the reaction IrH(PF<sub>3</sub>)<sub>3</sub>* → IrH(PF<sub>3</sub>)<sub>2</sub>* + PF<sub>3</sub>* on Si-terminated IrSi(011) (axes b < a < c) was studied in rev-vdW-DF2, where its stretched Ir-P bond length in the TS geometry (bond breaking) equals 3.04 Å, its magnitude of the imaginary vibrational wavenumber at the saddle point, slab kept rigid equals 76 cm^-1, its net charge on the adsorbate at the saddle point (Bader partitioning) equals -0.42 e and its ZPE difference between transition state and initial state equals -0.03 eV.
W in place of one Ta atom 0.8 Å below the Si-terminated TaSi2(10-12) surface was studied in r2SCAN+rVV10 on rescaled rev-vdW-DF2 geometries (remark: the same calculation in rev-vdW-DF2 missed its lab check on pure metals), where its formation energy of substitutional W on the Ta site (referenced to the elemental solids) equals 0.45 eV and its segregation energy relative to the equivalent site 4.2 Å below the surface (negative if this site is favored) equals -0.20 eV.
initially bare Al(110), after adsorbing 8.9 N per nm² (0.90 nm² cell) was studied in rev-vdW-DF2//r2SCAN+rVV10 (remark: a rebuilt layer, which a real surface needn't reach; r2SCAN+rVV10 missed its lab check on level shifts), where its E<sub>vac</sub> − E<sub>F</sub> equals 3.58 eV and its work function change relative to the unmodified surface equals -0.68 eV.
Within HSE06, interstitial hydrogen near the interface between GeO<sub>2</sub> and Ge(001) (host a-GeO<sub>2</sub>, depth from interface 1: 3.7 Å, bonded neighbors: 1 O at q = +1, 1 O at q = -1) (remark: one site in one model; the H stays a proton, with its electrons on the stack's own atoms) is found to have a net spin moment of the cell at charge -1 of 0.00 μ_B, a nearest-neighbor distance of the H atom, to O, charge state -1 of 0.969 Å and an intrinsic atomic orbital (IAO) partial charge of H in charge state -1 of 0.38 e.
Within r²SCAN, an O atom (neighbours Ga at 1.92 Å (which has 5 O), In at 2.10 Å (3 O), In at 2.25 Å (5 O); 2.56 Å from the defect) at an O vacancy (charge +1; the missing O was bonded to 3 In; nearest metals In at 1.7 Å, In at 2.2 Å, In at 2.3 Å, Ga at 3.1 Å and Zn at 3.4 Å) in amorphous In-Ga-Zn oxide (In:Ga:Zn = 2:3:1) (remark: not checked against measurements; a learned potential made the glass; this form is never the stable one in HSE06) is found to have a contact hyperfine parameter for O-17 of -71.0 MHz, a smallest-magnitude principal value of the ¹⁷O hyperfine tensor of -52.0 MHz, an intermediate-magnitude principal component of the oxygen-17 hyperfine interaction of -52.0 MHz and a ¹⁷O hyperfine tensor eigenvalue of greatest magnitude of -108 MHz.
Within scalar-relativistic r2SCAN, the N–Ir pair (neutral atoms, isolated) (spin treatment: unrestricted, state: lowest found) is found to have a number of unpaired electrons (n<sub>α</sub> − n<sub>β</sub>) at r = 1.1 Å of 0.00, a number of unpaired electrons (n<sub>α</sub> − n<sub>β</sub>) at r = 1.2 Å of 0.00, a number of unpaired electrons (n<sub>α</sub> − n<sub>β</sub>) at r = 1.3 Å of 0.00, a number of unpaired electrons (n<sub>α</sub> − n<sub>β</sub>) at r = 1.4 Å of 0.00 and a number of unpaired electrons (n<sub>α</sub> − n<sub>β</sub>) at r = 1.5 Å of 0.00.
Al replacing Ga, plus added H, near the interface of an amorphous Al<sub>2</sub>O<sub>3</sub> layer on amorphous InGa<sub>3</sub>Zn<sub>2</sub>O<sub>8</sub> (0.3 Å into the a-InGa<sub>3</sub>Zn<sub>2</sub>O<sub>8</sub> from interface 1) was studied in r²SCAN (remark: one site in one model; this method missed its lab check), where its O–H interatomic distance, q = +1 equals 0.996 Å, its ν̃_harm(O-H), charge state +1 equals 3155 cm^-1, its anharmonic O–H stretching frequency, charge state +1 equals 2832 cm^-1, its harmonic O–²H stretching frequency, charge state +1 equals 2297 cm^-1 and its anharmonic O-D LVM wavenumber, q = +1 equals 2128 cm^-1.
Within r2SCAN+rVV10//rev-vdW-DF2, the CH adlayer on the Sc/Si-terminated ScSi(010) surface (c < a < b) (cell cross-section 1.16 nm^2) (remark: not checked against measurements; the program warned about an electronic state) is found to have an average formation energy per adsorbate with respect to CH<sub>4</sub> and H<sub>2</sub> gases, 0.9 adsorbates/nm² of 1.43 eV, an average formation energy per adsorbate with respect to CH<sub>4</sub> and H<sub>2</sub> gases, 3.4 adsorbates/nm² of 1.47 eV, an average formation energy per adsorbate with respect to CH<sub>4</sub> and H<sub>2</sub> gases, 5.2 adsorbates/nm² of 1.44 eV, an average formation energy per adsorbate with respect to CH<sub>4</sub> and H<sub>2</sub> gases, 6.9 adsorbates/nm² of 1.46 eV, an average formation energy per adsorbate with respect to CH<sub>4</sub> and H<sub>2</sub> gases, 7.7 adsorbates/nm² of 1.45 eV and an average formation energy per adsorbate with respect to CH<sub>4</sub> and H<sub>2</sub> gases, 8.6 adsorbates/nm² of 1.49 eV.
A Ga atom (bonded to 4 O; 3.85 Å from the defect) at an O vacancy (charge +2; the missing O was bonded to 2 In and 2 Zn; nearest metals Zn at 2.3 Å, In at 2.5 Å, Zn at 3.1 Å, Ga at 3.3 Å and In at 3.3 Å) in underdense amorphous InGaZnO<sub>4</sub> of density 5.24 g/cm³ was studied in r²SCAN (remark: not checked against measurements; a learned potential made the glass; without the cell's charged background, about 0.2 eV higher per unit of positive charge; with the core hole its sign may differ), where its ΔE<sub>B</sub>(Ga 1s, initial state) with respect to the pristine-film Ga average equals -0.03 eV and its initial-state gallium 1s core-electron binding energy minus that of the same atom without the defect equals 0.00 eV.
Within optB88-vdW//rev-vdW-DF2, CHC(CH)NCH* → CHCCH* + HCN* on Si-terminated CoSi<sub>2</sub>(111) (remark: not checked against measurements) is found to have a reaction energy with each species adsorbed separately of 0.18 eV.
The (Cl<sub>O</sub> + H<sub>i</sub>) complex in cuprite (Cu<sub>2</sub>O) (ground-state structure at each charge state q) was studied in r²SCAN (remark: not checked against measurements), where its relaxation volume in charge state -1 with the Fermi level at the valence band maximum equals -4.5 Å³ and its relaxation volume of the defect with charge -1, electron chemical potential at the CBM equals -7.4 Å³.
Within r2SCAN-D4//PBE0-D3(BJ), the gas-phase reaction cyclo[C(CH3)(SiCl3)CHCHCHCH] → cyclo[C(CH2)CHCHCHCH] + SiHCl3 (remark: not checked against measurements) is found to have an enthalpy change for the reaction at 298 K of 131.2 kJ/mol.
An In atom (bonded to 5 O at 2.06 to 2.43 Å) in a-InGaZnO (In:Ga:Zn = 2:1:1) (quenched structure 3, no defects) was studied in r²SCAN (remark: such values missed their lab check, which had only other elements; a learned potential made the glass), where its ¹¹⁵In C_Q equals 230 MHz and its EFG asymmetry parameter η equals 0.38.
Within DD-PBE0 on HSE06 geometries, the point defect V<sub>Al</sub> in θ-Al<sub>2</sub>O<sub>3</sub> (charge -2, spin 1/2, on the Al site with 4 O at a mean 1.77 Å, about Cs symmetry, nucleus: Al with 6 O at 1.84 to 1.96 Å, part of the defect, 3.55 Å from the atom with the most spin) is found to have a ²⁷Al C<sub>Q</sub> of 5.19 MHz and an integrated spin magnetization in the atom's Voronoi volume of 0.000 electrons.
COOH(ads) → CO(ads) + OH(ads) on W(110) was studied in optB88-vdW//rev-vdW-DF2 (remark: the same calculation in rev-vdW-DF2 missed its lab check), where its E<sub>TS</sub> − E<sub>IS</sub>, with the adsorbed reactant as initial state equals 0.33 eV.
Within HSE06 on r2SCAN geometries, an O vacancy (charge +1; the missing O was bonded to 1 In and 2 Zn; nearest metals Zn at 1.8 Å, In at 2.1 Å, Zn at 2.5 Å, In at 3.5 Å and In at 3.5 Å) in amorphous In-Zn oxide (In:Zn = 2:1) (remark: not checked against measurements; a learned potential made the glass; this form is never the stable one in HSE06) is found to have a standard deviation of the full EPR spectrum due to In, Ga and H hyperfine splittings of 262.7 mT, a root-mean-square width of the entire electron spin resonance spectrum arising from indium, gallium and hydrogen hyperfine interactions (neglecting the nucleus that broadens it most) of 5.6 mT and an effective fraction of the ~170-atom cell over which the spin is delocalised (participation ratio) of 0.041.